Computed values

- Cu (space group Fm3̄m), Mo-N pair (Mo on Cu's site and interstitial N), separated by 4.10 Å, 1 host atom adjacent to both, 6 Cu around N, 108-site supercell: RPBE on rescaled r²SCAN geometries (remark: not checked against measurements) binding energy Eb (positive values indicate an attractive interaction) 0.063 eV